Crystal & Symmetry & System & Theory & Remark & Result \\
\hline
rhombohedral Pd$_{4}$Ag & R-3m, No. 166 & (10-11) facet, 4.8 Å thin film & BEEF-vdW & - & work function 5.2 eV \\
Sc3RhGaAl2Sn2 & Amm2 & (010) surface, 6.0 Å film & DFT-PBEsol & doubtful & density of states within about 0.2 eV of the Fermi level 0.652 states/eV per atom \\
Hg2SnSiAs4 & I-4 & (100) surface, 6.0 Å film & DFT-r2SCAN & - & calculated smallest direct gap 1.287 eV \\
SeO2 & Pmc21 & Au substituting for Se (site 2 of 2), 1 in 8 & r2SCAN+rVV10 & - & net spin moment of the cell 1 μB; largest spin moment on one atom 0.351 μB \\